hfac* → CF3C(O)CC(CF3)O* + H* on the Rh(100) surface, hfac: hexafluoroacetylacetonate by rev-vdW-DF2 (remark: this method missed its lab check) => forward barrier Ea,fwd, referenced to the adsorbed reactant 0.57 eV
ligand exchange between Sn(CH3)4 and SiH3N(CH3)2 to give Sn(N(CH3)2)(CH3)3 and SiH3CH3 in the gas phase by PBE0-D3(BJ)//ωB97X-D3(BJ) (remark: not checked against measurements) => 298 K reaction enthalpy 29.5 kJ/mol